Compound & Symmetry & System & Functional & Remark & Result \\
\hline
monoclinic PtSr$_{2}$I & P2$_{1}$/m & (001) facet, film thickness 9.0 Å & HSE06 & - & calculated band gap 0.00 eV \\
orthorhombic RhMg$_{2}$Ca & Cmcm & neutral V$_{Ca}$ center, 32-atom host supercell & MGGAC & - & density of states within about 0.4 eV of the Fermi level 0.455 states/eV per atom \\
orthorhombic ScLuO$_{3}$ & Pnma & (100) facet, film thickness 5.6 Å & HSE06 & - & mean distance to the nearest neighbour 2.017 Å; distance between the film's outermost nuclei 4.506 Å; shortest distance between two atoms 1.967 Å \\
monoclinic KI$_{2}$ & C2/m & - & HSE06 & - & calculated band gap 2.79 eV \\
rhombohedral SrLi$_{4}$As$_{2}$ & R$\bar{3}$m & - & B3PW91 & - & calculated widest gap near the Fermi level 1.995 eV; calculated gap between filled and empty levels 1.995 eV \\
trigonal WHf$_{2}$Si$_{3}$C$_{6}$ & P3m1 & Ga$_{Si}$ center (site 2 of 3), 1 out of 9 & r2SCAN & - & lattice constant a 3.288 Å; lattice constant c 16.28 Å; mean distance from the doped site to its 4 nearest neighbours 2.113 Å; change in volume per atom 1.061 % \\
orthorhombic Au$_{2}$NiLa & Cmcm & - & PET-OMat-S (machine-learned potential) & - & lowest optical phonon at the zone centre (negative if imaginary) 55.63 cm⁻¹ \\
orthorhombic ordered Ta$_{0.625}$Nb$_{0.375}$W & Cmm2 & - & PBEsol & - & formation energy -0.06 eV/atom \\
CaP$_{3}$ & - & thin film exposing the (110) face, ≈11 Å thick, P → As substitution at the outermost P sites & PBEsol & - & mean distance to the nearest neighbour 2.377 Å; height between the outermost atoms 9.703 Å; distance from a replaced site to the nearest atom of the rest of the film 2.271 Å \\
rock-salt GaN & - & (110) facet, film thickness 13.4 Å & r2SCAN+D3(BJ) & doubtful: it includes the strain energy of another functional's geometry & surface energy 2.54 J/m2 \\
GaAlO3 & R3c & - & PBEsol & - & volume 9.1 Å³/atom \\
In$_{2}$Ti$_{3}$ & - & thin film exposing the (10$\bar{1}$1) face, roughly 8 Å in thickness, corresponding to a {411} face of the cubic parent & LDA & - & work function 4.34 eV \\
cubic FeMn$_{2}$As & F$\bar{4}$3m & neutral V$_{Mn}$ center (next to 4 As and 4 Mn), 32-atom host supercell & PBEsol & doubtful & mean outward shift of the defect site's first shell of neighbours -0.096 Å; largest shift of a host atom 0.105 Å \\
Rh2ZnPdBi8 & I4/mmm & - & LDA & doubtful: it includes the strain energy of another functional's geometry & formation energy -0.13 eV/atom \\
hexagonal ordered RhZn$_{2}$Ge$_{0.5}$Si$_{0.5}$ & P$\bar{6}$m2 & Pt$_{Rh}$ center (next to 3 Ge and 8 Zn), 1 out of 8 & TM & doubtful: it includes the strain energy of another functional's geometry & substitution energy 0.10 eV \\
rhombohedral Ni$_{2}$Pd$_{3}$Co$_{2}$ & R3m & (11$\bar{2}$0) facet, film thickness 3.9 Å & PBEsol & - & magnetic moment 0.94 μB/atom \\
tetragonal MoBe$_{12}$ & I4/mmm & neutral V$_{Mo}$ center, 52-atom host supercell & OFR2 & - & density of states within about 0.4 eV of the Fermi level 0.177 states/eV per atom \\
Chevrel-phase Mo$_{3}$Te$_{4}$ & - & Bi$_{Mo}$ center, 1 out of 12 & r2SCAN+rVV10 & - & substitution energy 2.73 eV \\
BaSrSiO4 & P21/m & neutral O vacancy (site 2 of 3), 56-atom cell, from the pure elements & PBEsol & - & formation energy 5.87 eV \\
In$_{2}$Te & - & thin film exposing the (110) face, ≈12 Å thick, In → Au substitution at the outermost In sites & LDA & - & calculated band gap 0.00 eV \\
orthorhombic CoFe$_{3}$Mn & Imm2 & (110) facet, film thickness 6.0 Å & MEAM (force field) & - & surface energy 1.90 J/m2 \\
cubic GaZnSc$_{2}$ & Fm$\bar{3}$m & (110) facet, film thickness 9.3 Å & r2SCAN & - & work function 3.90 eV \\
InAg & - & thin film exposing the (100) face, ~13 Å thick, indexed on the ordered crystal's axes & HSE12s & - & calculated band gap 0.00 eV \\
rhombohedral BaLi$_{4}$As$_{2}$ & R$\bar{3}$m & Te$_{As}$ center, 1 out of 14 & optB88-vdW & doubtful: it includes the strain energy of another functional's geometry & substitution energy -0.14 eV \\